Computed values

HfW2MoSi4 (space group Pm) was studied in GGA-PBEsol, where its bulk modulus equals 214 GPa.
Within MACE-MPA-0 (machine-learned potential), LaTa₂Ge₂ (space group I4/mmm) is found to have a bulk modulus of 140 GPa.
Within PET-OMAD-S (machine-learned potential), In₂BP₃ (space group I-4m2) is found to have a bulk modulus of 85 GPa.
PbCd3Se2Te2 (space group Cm) was studied in r²SCAN, where its bulk modulus equals 30 GPa.